Crystal, Space group, Case, Theory, Remark, E_f [eV]
Sn4As3S, Cmmm, "neutral V_As (site 1 of 2), 32-atom supercell, elemental reference states", SG4, doubtful: it includes the strain energy of another functional's geometry, 0.82
KBa2BiO, P4/mmm, "neutral Bi vacancy, 40-atom cell, from the pure elements", HSE06 hybrid DFT, doubtful: it includes the strain energy of another functional's geometry, 3.68
PtHf10Sb5, C2, "neutral H_i, 32-atom supercell, elemental reference states", HSE06 hybrid DFT, doubtful: it includes the strain energy of another functional's geometry, -0.71
ZnCo2Zr, P4/mmm, "neutral V_Co, 32-atom supercell, elemental reference states", HSE06 hybrid DFT, doubtful: it includes the strain energy of another functional's geometry, 1.04